Calculations on tetragonal (P42/nmc) ZrO2 with Gd on 3.12% of the cation sites, Sc on 3.12% of the cation sites and compensating vacancies on 1.56% of the O sites (stress-free, one quasi-random Zr30GdScO63 cell) with r²SCAN (remark: not checked against measurements) yield a smallest of the three pseudocubic lattice parameters of 5.103 Å, an intermediate pseudocubic lattice constant of 5.104 Å and a longest pseudocubic lattice parameter of 5.213 Å.